crystal & symmetry & theory & result \\
\hline
cubic Y$_{6}$Ni$_{13}$Al$_{4}$ & Im$\bar{3}$m, No. 229 & r2SCAN & minimum nickel–aluminum bond distance d$_{min}$ 2.46 Å; minimum yttrium–nickel bond distance d$_{min}$ 2.68 Å \\
Nb2PtZn & Pmmm & r2SCAN & d$_{NN}$(Nb–Nb) 2.77 Å; d$_{NN}$(Pt–Pt) 2.80 Å; d$_{NN}$(Zn–Zn) 2.80 Å \\
tetragonal LaMg$_{8}$Zn$_{4}$ & I4/mmm, No. 139 & r2SCAN & d$_{NN}$(Zn–Zn) 2.77 Å; minimum magnesium–zinc bond distance d$_{min}$ 2.83 Å; minimum lanthanum–magnesium bond distance d$_{min}$ 3.40 Å \\
radium manganese nitride (RaMnN2) & Cmce, no. 64 & r2SCAN & minimum manganese–nitrogen bond distance d$_{min}$ 1.80 Å; minimum radium–nitrogen bond distance d$_{min}$ 2.89 Å \\
cubic Rb$_{2}$NaYbBr$_{6}$ & Fm$\bar{3}$m, No. 225 & r2SCAN+rVV10 & minimum ytterbium–bromine bond distance d$_{min}$ 2.73 Å; minimum sodium–bromine bond distance d$_{min}$ 2.81 Å; minimum rubidium–bromine bond distance d$_{min}$ 3.91 Å \\
tetragonal HfMnAl$_{2}$ & P4/mmm, No. 123 & r2SCAN & minimum hafnium–aluminum bond distance d$_{min}$ 2.86 Å; minimum manganese–aluminum bond distance d$_{min}$ 2.86 Å \\
La4Pd3Au & Pmm2 & r2SCAN & minimum lanthanum–palladium bond distance d$_{min}$ 3.04 Å; minimum palladium–gold bond distance d$_{min}$ 3.05 Å \\
monoclinic SrNp$_{4}$O$_{12}$ & C2/m, No. 12 & r2SCAN & minimum neptunium–oxygen bond distance d$_{min}$ 1.89 Å; minimum strontium–oxygen bond distance d$_{min}$ 2.65 Å \\